Simulation summary

## AgAuY2O4 (P-6m2)
DFT (PBEsol) results
E_form: -2.29 eV per atom

## Nb10FeBi4Sb (I422)
DFT (PBE) results
E_form: 0.09 eV per atom

## B4N3Sb (Imm2)
DFT-LDA results
remark: doubtful: it includes the strain energy of another functional's geometry
E_form: -0.07 eV per atom

## Ba2SrTi3O9 (P-3m1)
SevenNet-l3i5 (machine-learned potential) results
E_form: -3.10 eV per atom

## InAl2P2As (P3m1)
r2SCAN meta-GGA results
E_form: -0.57 eV per atom

## Ag2PbHfS4 (C2/m)
DFT (PBEsol) results
E_form: -0.70 eV per atom

## ScTaO4 (P-4m2)
r2SCAN meta-GGA results
remark: doubtful: it includes the strain energy of another functional's geometry
E_form: -3.35 eV per atom

## Sc3NbN4 (Pm-3m)
r2SCAN meta-GGA results
E_form: -1.99 eV per atom

## SnHg3S3Te (Pmm2)
DFT (PBE) results
remark: doubtful: it includes the strain energy of another functional's geometry
E_form: -0.09 eV per atom

## Na2CaNI (P4/mmm)
PET-MAD-S 1.6 (machine-learned potential) results
E_form: -0.81 eV per atom

## GaInO3 (R3m)
RPBE results
remark: doubtful: it relaxed to a cell whose proportions differ from the given one's by over 8%
E_form: -1.27 eV per atom

## LaPb2TaO6 (C2/m)
DFT (PBEsol) results
E_form: -2.38 eV per atom

## YZn5 (P6/mmm)
DFT (PBEsol) results
E_form: -0.32 eV per atom

## SnGe3Te4 (Pm)
DFT-LDA results
E_form: -0.05 eV per atom

## CdS (P63/mmc)
PET-MAD-S 1.6 (machine-learned potential) results
E_form: -0.72 eV per atom
measured: CdS (α, wurtzite, P63mc): formation enthalpy = -34.5 kcal/mol (298 K)

## BaCa3Al2Nb2O12 (I4mm)
r2SCAN meta-GGA results
E_form: -3.18 eV per atom

## L21 FeNi2Si
AM05 results
remark: doubtful: it includes the strain energy of another functional's geometry
E_form: -0.36 eV per atom

## Ti2Nb3VN6 (P3m1)
SevenNet-l3i5 (machine-learned potential) results
E_form: -1.20 eV per atom

## Cu7GeO8 (Cm)
DFT-LDA results
remark: doubtful: it includes the strain energy of another functional's geometry
E_form: -0.72 eV per atom

## Ti11VO24 (Pmm2)
r2SCAN meta-GGA results
remark: doubtful: it includes the strain energy of another functional's geometry
E_form: -3.19 eV per atom

## InGa2AlO6 (R3)
PBE+D3(BJ) results
E_form: -2.06 eV per atom

## TiMo2NbO8 (Immm)
DFT (PBEsol) results
E_form: -2.44 eV per atom

## Ba2PbSnO6 (P4/mmm)
DFT (PBE) results
E_form: -1.85 eV per atom

## Ce2CuS4 (I4/mmm)
MACE-MPA-0 (machine-learned potential) results
E_form: -1.40 eV per atom